When Ag at an interstitial site (Ag$_{i}$) in alpha-quartz O$_{2}$Si (net charge +1 e) is calculated with r2SCAN (remark: such values missed their lab check; the frozen core may make Si's shifts 10 to 20% too large), the silicon 2p initial-state chemical shift in binding energy, referenced to the perfect lattice and averaged over the 2 atoms in the lower-valued of 2 distinct sets lying 2.9 Å from the centre of the defect is 1.10 eV, the mean Si 2p BE shift vs. defect-free bulk in the initial-state approximation (2 atoms 2.9 Å from the defect centre, higher-valued of 2 groups at this distance) is 1.27 eV and the Si 2p core-electron binding energy shift ΔCEBE referenced to defect-free bulk (initial-state model, mean of 2 atoms at a distance of 3.3 Å from the defect centre) is 0.99 eV. When an In atom (with a share of the trapped electrons; neighbours O at 2.27, 2.30, 2.35, 2.44 and 2.51 Å; H at 2.03 Å; nearest metal Ga at 2.73 Å; 1.74 Å from the defect) at an O vacancy holding one H (charge -1; as H on metal; the missing O was bonded to 2 In and 1 Ga; nearest metals Ga at 1.7 Å, In at 1.8 Å, In at 2.2 Å, Ga at 3.3 Å and Zn at 3.5 Å) in a-InGaZnO$_{4}$ (cooling rate 3 K/ps) is calculated with HSE06 on r2SCAN geometries (remark: such values missed their lab check, which had only other elements; a learned potential made the glass; it may ionize in a larger cell; metals trap two of the electrons, and in HSE06 such forms are almost never as stable as charge +1), the quadrupole coupling constant C_Q of ¹¹⁵In is -259 MHz and the asymmetry parameter of the nuclear quadrupole interaction is 0.82.